DFT results

We ran DFT (r2SCAN) on V_O–2H complex near the interface of a-HfO2 on a-SiO2 (1.2 Å deep in a-HfO2, measured from interface 1) (remark: one site in one model; not checked against measurements) and found that its EB (bound if positive) relative to 2 separate interstitial H atoms at 3.8 Å in a-HfO2, for EF = E_CBM(a-HfO2) is -0.60 eV.